formula  system  theory  remark  result
amorphous SiO2 with 4.1 OH/nm²  band of the antisymmetric C-H stretch of CH3 bonded to N (mixed with the symmetric C-H stretch of CH3 bonded to C; 7 modes per cell) at the reacting site after the step O-H* + Hf(NEtMe)4 → O-Hf(NEtMe)3* + HNEtMe, supercell cross-section 1.5 nm²  r²SCAN+rVV10  such values missed their lab check in r2SCAN+rVV10; one small patch, and a learned potential made the glass; the product may have lower forms  harmonic vibrational frequency of the band's lowest mode 3001 cm-1; highest harmonic frequency in the band 3080 cm-1
wurtzite AlN doped with 33.3% Lu on the cation sites  (0001) film, in-plane biaxial strain +2%, a single quasi-random Al32Lu16N48 configuration  r²SCAN+rVV10  not checked against measurements  static dielectric constant perpendicular to c at fixed strain 9.62; εzz (static, z ∥ c) at constant strain 13.47